* Be1 Na1 P1(11-20) surface (P63/mmc, no. 194), 3.7 Å film: SOGGA E_vac − E_CBM 2.33 eV
* Mn3Si (Fm-3m): LDA net magnetization 0.33 μB/atom
* CaMn2NAs (Cmcm): BEEF-vdW largest local spin magnetic moment μ_spin 3.150 μ_B
* Al1 Ga3 N1 P3 (P3m1, no. 156), neutral Ga interstitial, 32-atom cell: PBEsol (remark: doubtful) total magnetic moment per cell 0.108 μ_B, largest local spin magnetic moment μ_spin 0.023 μ_B
* Li1 O1 (C2/m, no. 12), Mg substitutional on Li, 1 in 24: PBEsol total magnetic moment per cell 1 μ_B, largest local spin magnetic moment μ_spin 0.426 μ_B
* Au3 Cu1 Ga4 Sr2 (C222, no. 21), Ge substitutional on Ga (site 1 of 3), 1 in 12: r2SCAN cell parameter a 6.274 Å, unit-cell edge length b 6.291 Å, c 10.52 Å, mean dopant-site bond length (CN = 4) 2.641 Å, volumetric strain based on volume per atom -0.150 %
* Mo1 Ni1 Ru1, film with its surfaces parallel to the (010) planes, about 8 Å thick (on the ordered crystal's own axes), with Co for the outermost Ni: r2SCAN (remark: doubtful) work function Φ 4.76 eV
* Mg3 S1 Se4 Zn2 (C2, no. 5): LDA energy of mixing ΔE_mix (reference states: Zn5SSe4 and Mg5SSe4, both in space group I-4) 11.71 meV per atom